Simulation summary

HfZrO4 (space group P-4m2) / TASK / theoretical electronic band gap 5.47 eV
NbTi3Si4 (space group Pmmm), -1.5% (100) biaxial strain / PBE / theoretical electronic band gap 0.00 eV
2H-CuInO2, -3.6% (0001) biaxial strain / PBE0 / theoretical electronic band gap 2.50 eV
Ga2InBi3 (space group P-3m1) / r2SCAN / theoretical electronic band gap 0.00 eV
GaSe, ultrathin sheet, under an in-plane biaxial strain of -0.8% / HSE06@PBE / theoretical electronic band gap 3.17 eV
Mo3S5Te, sheet / HSE06 / theoretical electronic band gap 2.18 eV
PbV3O8 (space group Cmmm) / PBEsol / theoretical electronic band gap 0.00 eV
Pb3P2O8 (space group C2) / HSE06 / theoretical electronic band gap 4.97 eV
ThTiB4 (space group Cmmm), on the lattice of ThVB4 / r2SCAN / theoretical electronic band gap 0.00 eV
wurtzite BeTe (space group P63mc), -3.6% (0001) biaxial strain / HSE06@PBE / theoretical electronic band gap 2.47 eV; vs experiment: unstrained BeTe (F-43m): band gap = 2.8 eV (indirect)
RbNiCl3 (space group P63/mmc) / PBEsol / theoretical electronic band gap 0.92 eV
Ca2Hg3Ge (space group R-3m), +3% axial strain in the [11-20] direction / PBEsol / theoretical electronic band gap 0.00 eV